As dangling bond (backed by two Ga) with added SH near the interface of Al2O3 on As-terminated GaAs(001), 0.7 Å deep in GaAs, interface 1, top As-terminated GaAs(001)/Al2O3 interface
functional: TASK
remark: one site in one model; one charge is only metastable; a lower structure may be missing; the passivant also bonds to other atoms; the passivant doesn't stay bonded at the defect; the defect moves or rebonds away from this site; the same calculation in HSE06 missed its lab check
transition level above valence band of GaAs (+2/0): -0.57 eV

arsenic dangling bond with three Ga neighbours plus an added Cl atom, near the interface of a HfO2 on GaAs(110) stack, 1.1 Å into GaAs from interface 2, the lower-side (110) GaAs–HfO2 interface
functional: HISS
remark: one site in one model; one charge is only metastable; a lower structure may be missing; the passivant also bonds to other atoms; the passivant doesn't stay bonded at the defect; the defect moves or rebonds away from this site; a nearby site is lower; a lower state of another sort isn't counted; its depth differs with its charge; the same calculation in HSE06 missed its lab check
transition level above valence band of GaAs (0/-1): -0.18 eV